## Mn2PdO6 [C2/m]
r2SCAN+U+rVV10 results
enthalpy of formation: -1.34 eV/atom

## HgCdS2 [P3m1, No. 156]
HSE06+SOC results
intrinsic electrical conductivity divided by the relaxation time at 900 K: 0.0046 ×10¹⁸ per Ω m s

## In3SnO6 [R-3, No. 148]
r2SCAN results
rms atomic displacement of indium per Cartesian direction at 298 K: 0.071 Å
rms atomic displacement of tin per Cartesian direction at 298 K: 0.066 Å
rms atomic displacement of oxygen per Cartesian direction at 298 K: 0.085 Å

## TaRhSi [Pnma, No. 62]
HSE06+SOC results
intrinsic S_cc(300 K): 10 μV K⁻¹
intrinsic S_cc(600 K): 7 μV K⁻¹
intrinsic S_cc(900 K): 3 μV K⁻¹

## MnNi4 [Immm, No. 71]
PBEsol results
current-weighted carrier mean free path ℓ (300 K): 5.5 nm
current spin polarization (majority spin positive): 14 %

## Sr4SnTe5 [I4/mmm], electrons
r2SCAN+SOC results
remark: The undoped crystal's own electrons and holes change the coefficient by 10 μV/K or more up to 10¹⁸ per cm³ at 900 K, and the second set's often at heavier doping and lower temperature too. Those values hang on the gap, and on giving electrons and holes the same relaxation time. r2SCAN usually makes a gap too narrow. HSE06 gives these bands a gap of 1.08 eV
(PF/τ)_max (300 K): 15 ×10¹⁰ W/(m K² s)
(PF/τ)_max (600 K): 44 ×10¹⁰ W/(m K² s)
(PF/τ)_max (900 K): 77 ×10¹⁰ W/(m K² s)

## TiSn7O16 [Immm, No. 71], valence-band holes
HSE06+SOC results
Seebeck coefficient at 600 K and a carrier concentration of 1e+18 cm⁻³: 640 μV K⁻¹
Seebeck coefficient at 600 K and a carrier concentration of 1e+19 cm⁻³: 442 μV K⁻¹
Seebeck coefficient at 600 K and a carrier concentration of 1e+20 cm⁻³: 249 μV K⁻¹
Seebeck coefficient at 600 K and a carrier concentration of 1e+21 cm⁻³: 87 μV K⁻¹

## BaSr3Sn2 [Pmc21], at 300 K
r2SCAN results
third- to second-order force ratio F_3/F_2 in percent at classical thermal displacements: 19
% of heat-carrying phonon scattering from 4ph processes: 10
coherence contribution to lattice thermal conductivity in percent: 15